Task: estimate the HSE06 on r2SCAN+rVV10 geometries result for monoclinic (P21/c) HfO2 with Sc on 6.25% of the cation sites and compensating vacancies on 1.56% of the O sites (clamped to the polar phase's (001) plane at +2% biaxial strain, in its own lowest orientation, one quasi-random Hf30Sc2O63 cell) (remark: not checked against measurements).
Answer: computed band gap (counting any defect levels) 5.19 eV

Q: What does r2SCAN+rVV10 give for the reaction Si-O + H2O → Si-OH + H-O of one molecule with one Si-O bond in OSG (SiCOH) with two methyl groups per three Si atoms (modeled as Si27C18O45H54) (breaking one 1.63 Å bond, chosen for its low saddle-point energy, between an attacked Si with 4 O ligands and a leaving O linking 2 Si at an angle of 126°) (remark: this method missed its lab check on reaction energies; the glass is a bond-switching model)?
A: The reaction energy (from the free gas and the empty glass, negative if favourable) is -0.37 eV.

Q: What does r2SCAN+rVV10 on r2SCAN geometries give for amorphous LaAlO3 with one added Al atom (total charge +3, EF halfway between the band edges, sample mean over cells with the metal at each cell's lowest-energy site) (remark: not checked against measurements; a learned potential made the glass)?
A: The solution energy (against bulk Al) is -3.48 eV and the solution energy (against a free Al atom) is -7.22 eV.

Q: What does r2SCAN ΔSCF on r2SCAN+rVV10 geometries give for a surface Ti atom (bonded to 5 N, and to C of the adsorbate; level with the adsorbate-free surface's top heavy atom) beside intact adsorbed hexafluoroacetylacetone (enol) on clean (100)-oriented TiN surface (surface concentration Γ = 0.86 nm⁻²) (remark: its lab check passed, but had no case like this; at best metastable, as a reacted form is lower)?
A: The core-level Ti 2p3/2 binding-energy shift (relative to the substrate's own line) is 0.23 eV, the initial-state part of the Ti 2p3/2 shift (relative to the substrate's own line) is 0.24 eV and the final-state (screening) part of the Ti 2p3/2 shift (relative to the substrate's own line) is -0.01 eV.

Task: estimate the LAK + Landauer transport result for Ru(hcp)(0001) / a-TaN, about 20 Å, melt-quenched / Ru(hcp)(0001) (most stable of 3 small samples, stacking sequence given bottom to top, close-packed rows aligned) (remark: the same calculation in r2SCAN missed its lab check on sharp joins of pure metals; a learned potential made the glass).
Answer: specific resistance 7.05 fΩ m², mean electron reflection probability 92.3 % and Landauer conductance per area 0.1308 ×10¹⁵ S/m²

Task: estimate the optB86b-vdW on r2SCAN geometries result for dissolved Li in Ti2N [P42/mnm] (rich limits set by the pure elements or spontaneous vacancies, ignoring other compounds) (remark: the same calculation in r2SCAN missed its lab check).
Answer: equilibrium activation energy of diffusion by Ti vacancies, from its most stable site (Ti-rich) 5.89 eV and equilibrium activation energy of diffusion by Ti vacancies, from its most stable site (N-rich) 3.71 eV

Q: What does HSE06-D3(BJ)//r2SCAN+rVV10 give for the reaction [CH3S]* + MoCl5 → Cl* + [CH3S]MoCl4 at a full inhibitor layer of methanethiol (bound by MeSH + OH* → CH3S* + H2O; 4.5 per nm²) on amorphous Al2O3 with 7.2 OH per nm² (1.11 nm² cell) (remark: not checked against measurements; from a constrained structure, not a true saddle; one patch of a glass that a learned potential made; the products lie above the transition state; the slab has a lower form)?
A: The transition-state energy (relative to the separated reactants) is -1.40 eV.

Q: What does DFT (r2SCAN) give for the (31-43)-twin boundary in WC-prototype MoP?
A: The shortest Mo-Mo distance is 2.84 Å, the shortest Mo-P distance is 2.35 Å and the shortest P-P distance is 2.20 Å.

Task: estimate the r2SCAN+rVV10 result for the reaction MoO2Cl2 → MoOCl2* + O* at a full inhibitor layer of hexanethiol (bound by HexSH → C6H13* + S* + ½ H2; 2.6 per nm²) on pristine Mo(110) (A = 1.54 nm² per cell) (remark: not checked against measurements; other bonds change too; the inhibitors move aside, over an unknown barrier).
Answer: reaction energy (from the separated reactants to the adsorbed products) -2.66 eV

Q: What does CCSD(T)//ωB97X-D3(BJ) give for gaseous InMe(PH3) (name: methyl(phosphine)indium) (remark: not checked against measurements; more diffuse functions might bind the anion more)?
A: The adiabatic electron affinity is 0.06 eV and the anion vertical detachment energy is 0.13 eV.

Q: What does DFT (r2SCAN) give for hexagonal NbN [#187]?
A: The energy of formation is -1.34 eV per atom.
In experiments on NbN (phase not stated), the formation enthalpy is -59 kcal/mol (298 K).

Q: What does B2GP-PLYP-D3(BJ)//ωB97X-D3(BJ) give for gaseous SiMe2I (name: iododimethylsilicon) (remark: not checked against measurements)?
A: The vertical ionization energy is 7.56 eV, the adiabatic ionization energy is 6.58 eV, the vertical electron affinity is 0.91 eV, the adiabatic electron affinity is 1.73 eV and the anion vertical detachment energy is 2.35 eV.

Q: What does DFT (r2SCAN) give for (10-10) cleavage through a layer of interstitial H in hexagonal AlN [#186] (wurtzite, 6.47 H atoms/nm² (1 per primitive surface cell), charge-neutral supercell, cleaved across an interlayer spacing of 1.79 Å, both faces terminated by Al and N, H on the relaxed cleavage surface) (remark: may depend on the slab's thickness; may be a surface state)?
A: The depth of the highest filled level below the vacuum level (of the face with H) is 3.51 eV.

Q: What does LAK ΔSCF on r2SCAN geometries give for a Ti atom (bonded to 2 C at 2.04 to 2.08 Å and 4 Al at 2.79 to 3.10 Å; 4.1 Å into the electrode from the electrode's outer plane) in a stack of Ti3AlC(001)–amorphous HfO2–Ti3AlC(001) junction (remark: atoms' shifts narrowly missed their lab check; one small model of the interface; the stack's own moments are left out)?
A: The core-level Ti 2p3/2 binding energy (from the Fermi level, calibrated to one measured line) is 454.20 eV and the core-level Ti 2p binding-energy shift (relative to the mean line inside the electrode) is 0.03 eV.

Task: estimate the DFT (PBEsol) result for the W–vacancy pair moving on the Ti sublattice in anatase TiO2 (path: the lowest for long-range travel along one line, charge -2) (remark: not checked against measurements).
Answer: lowest principal value of the saddle's elastic dipole less the ground state's orientation average (positive if it expands the crystal) -9.3 eV, middle principal value of the saddle's elastic dipole less the ground state's orientation average (positive if it expands the crystal) -8.8 eV and highest principal value of the saddle's elastic dipole less the ground state's orientation average (positive if it expands the crystal) 9.5 eV

Task: estimate the r2SCAN+rVV10 on rev-vdW-DF2 geometries result for an ordered monolayer of the carboxylic acid C12H24O3 (R-COOH → RCOO* + H*, R = 11-hydroxyundecyl, H* on a surface anion) on bare (-111) surface of the monoclinic polymorph of HfO2 (grafting density 2.29 molecules/nm², 1 per simulation cell) (remark: not checked against measurements).
Answer: reaction energy per molecule (from the uncoated surface and the gas, negative if favourable) -3.69 eV

Task: estimate the HSE06-D3(BJ)//r2SCAN+rVV10 with a ωB97M-V cluster correction result for the etch step (*Ge)3GeH + H2(g) → (*Ge)2GeH2 + *GeH (H2 breaking the Ge-Ge back bond) on H-covered Ge(111) with one adatom bound to each topmost Ge (simulation cell of 1.25 nm²) (remark: r2SCAN+rVV10 missed its lab check on barriers).
Answer: activation barrier (from the adsorbed state) 2.94 eV, transition-state energy (relative to the separated reactants) 2.91 eV and reverse barrier 1.91 eV

Task: estimate the PBE0-D3(BJ)//ωB97X-D3(BJ) result for the gas-phase dissociative ionization e⁻ + MoCl4(OMe) → MoCl4⁺ + OCH3 + 2 e⁻ (remark: not checked against measurements).
Answer: thermochemical threshold energy at 0 K 10.92 eV

Task: estimate the ωB97M-V//ωB97X-D3(BJ) result for the gas-phase dissociation HfCp(NH2)3⁺ → Hf(NH2)3 + Cp⁺ (remark: not checked against measurements).
Answer: dissociation energy at 0 K 4.81 eV

Task: estimate the DFT (r2SCAN) result for Cd substituting for Cu at the (111) coherent twin boundary in cubic Cu [#225] (remark: this method missed its lab check).
Answer: change in the fault energy per 1% of sites (estimated for a dilute random solution) -1.1 mJ/m²

Q: What does hybrid DFT (HSE06) give for oxygen vacancy (V_O) in amorphous gallium zinc oxide with Ga:Zn = 5:1 (174-atom supercell, sample 1, EF at the CBM, referenced to ½O2) (remark: a learned potential made the glass; not checked against measurements; corrected for the glass's own relaxation)?
A: The formation energy at the most stable site (charge +2) is 3.25 eV.

Task: estimate the DFT (r2SCAN) result for a Ga atom (bonded to 4 O; to 5 O without the defect; 2.37 Å from the defect) at an O vacancy holding one H (charge +1; as H on metal; the missing O was bonded to 3 In and 1 Ga; nearest metals In at 2.2 Å, In at 2.2 Å, In at 2.3 Å, Ga at 2.4 Å and In at 3.1 Å) in amorphous In-Ga-Zn-O (In:Ga:Zn = 4:1:1) (remark: such values missed their lab check; a learned potential made the glass).
Answer: quadrupole coupling C_Q of ⁷¹Ga 12.3 MHz and field-gradient asymmetry η 0.73

Q: What does r2SCAN-D4//PBE0-D3(BJ) give for the gas-phase reaction AlH(CH3)Br → AlHBr + CH3 (remark: not checked against measurements)?
A: The reaction enthalpy at 298 K is 317.2 kJ/mol.

Q: What does harmonic transition-state theory on RPBE//rev-vdW-DF2 give for H atom transfer from adsorbed CH3OH to the Si-terminated (112) surface of tetragonal MoSi2, leaving CH2OH*?
A: The log10 of the forward rate constant in s⁻¹ (200 °C) is -3.5, the log10 of the forward rate constant in s⁻¹ (300 °C) is -0.7, the log10 of the forward rate constant in s⁻¹ (400 °C) is 1.3, the log10 of the backward rate constant in s⁻¹ (300 °C, per site at unit coverages) is -5.1 and the log10 of the reaction probability per collision from the gas (300 °C) is -15.7.